Computed values

IrRhS3 in R-3, temperature: 300, grain: 20; Boltzmann equation in r2SCAN+rVV10; directionally averaged lattice thermal conductivity κL at 300 K from the r2SCAN phonon BTE 24.45 W/(m K); smallest eigenvalue of the κL tensor at 300 K (r2SCAN-BTE) 24.35 W/(m K); max/min LTC anisotropy at 300 K (DFT-r2SCAN + BTE) 1.01; average phonon linewidth-to-frequency ratio at 300 K from the Boltzmann transport equation with r2SCAN 0.34 %; coherence fraction κC/(κP + κC) at 300 K from r2SCAN BTE calculations 0.34 %; isotropically averaged lattice contribution to the thermal conductivity at 300 K for a crystallite size of 20 nm (Boltzmann equation, r2SCAN functional) 4.32 W/(m K)
ganomalite-type Ca2O11Pb3Si3, temperature: 300; Boltzmann equation in r2SCAN; directionally averaged lattice thermal conductivity κL at 300 K from the r2SCAN phonon BTE 0.69 W/(m K); smallest eigenvalue of the κL tensor at 300 K (r2SCAN-BTE) 0.61 W/(m K); max/min LTC anisotropy at 300 K (DFT-r2SCAN + BTE) 1.37; r2SCAN average phonon linewidth-to-frequency ratio at 300 K 6.8 %; coherence fraction κC/(κP + κC) at 300 K from r2SCAN BTE calculations 67.29 %
IrPTe in Pca21, temperature: 300; Boltzmann equation in r2SCAN; directionally averaged lattice thermal conductivity κL at 300 K from the r2SCAN phonon BTE 31.91 W/(m K); smallest eigenvalue of the κL tensor at 300 K (r2SCAN-BTE) 28.51 W/(m K); max/min LTC anisotropy at 300 K (DFT-r2SCAN + BTE) 1.22; r2SCAN average phonon linewidth-to-frequency ratio at 300 K 0.2 %; coherence fraction κC/(κP + κC) at 300 K from r2SCAN BTE calculations 0.14 %
AlAsO4 in Cmmm, temperature: 300; Boltzmann equation in r2SCAN; directionally averaged lattice thermal conductivity κL at 300 K from the r2SCAN phonon BTE 48.20 W/(m K); smallest principal value of the lattice thermal conductivity tensor at 300 K calculated with the r²SCAN functional 26.2 W/(m K); max/min LTC anisotropy at 300 K (DFT-r2SCAN + BTE) 2.56; average phonon linewidth-to-frequency ratio at 300 K from the Boltzmann transport equation with r2SCAN 0.81 %; coherence fraction κC/(κP + κC) at 300 K from r2SCAN BTE calculations 0.68 %
LiThSbO in P4/nmm, temperature: 300; Boltzmann equation in r2SCAN; directionally averaged lattice thermal conductivity κL at 300 K from the r2SCAN phonon BTE 5.94 W/(m K); smallest principal value of the lattice thermal conductivity tensor at 300 K calculated with the r²SCAN functional 3.15 W/(m K); maximum-to-minimum directional phonon thermal conductivity ratio at 300 K from the r²SCAN functional 2.3; r2SCAN average phonon linewidth-to-frequency ratio at 300 K 1.4 %; coherence fraction κC/(κP + κC) at 300 K from r2SCAN BTE calculations 2.71 %
wurtzite MgS in P63mc, temperature: 300; Boltzmann equation in r2SCAN; directionally averaged lattice thermal conductivity κL at 300 K from the r2SCAN phonon BTE 40.67 W/(m K); smallest principal value of the lattice thermal conductivity tensor at 300 K calculated with the r²SCAN functional 39.9 W/(m K); max/min LTC anisotropy at 300 K (DFT-r2SCAN + BTE) 1.06; average phonon linewidth-to-frequency ratio at 300 K from the Boltzmann transport equation with r2SCAN 0.63 %; coherence fraction κC/(κP + κC) at 300 K from r2SCAN BTE calculations 0.18 %
ZnIn2SnN4 in Pmn21, temperature: 300, grain: 20; Boltzmann equation in r2SCAN+rVV10; directionally averaged lattice thermal conductivity κL at 300 K from the r2SCAN phonon BTE 48.04 W/(m K); smallest eigenvalue of the κL tensor at 300 K (r2SCAN-BTE) 46.10 W/(m K); max/min LTC anisotropy at 300 K (DFT-r2SCAN + BTE) 1.09; average phonon linewidth-to-frequency ratio at 300 K from the Boltzmann transport equation with r2SCAN 0.40 %; coherence fraction κC/(κP + κC) at 300 K from r2SCAN BTE calculations 0.00 %; average lattice thermal conductivity at 300 K for a grain size of 20 nm (r2SCAN+rVV10) 7.5 W/(m K)
MgGa2O4 in P4122, temperature: 300; Boltzmann equation in r2SCAN; directionally averaged lattice thermal conductivity κL at 300 K from the r2SCAN phonon BTE 28.10 W/(m K); smallest principal value of the lattice thermal conductivity tensor at 300 K calculated with the r²SCAN functional 27.3 W/(m K); max/min LTC anisotropy at 300 K (DFT-r2SCAN + BTE) 1.08; average phonon linewidth-to-frequency ratio at 300 K from the Boltzmann transport equation with r2SCAN 0.96 %; coherence fraction κC/(κP + κC) at 300 K from r2SCAN BTE calculations 1.87 %; vs lab value: MgGa2O4 (spinel, Fd-3m): thermal conductivity 16.26 W/(m K) (single crystal, 298 K)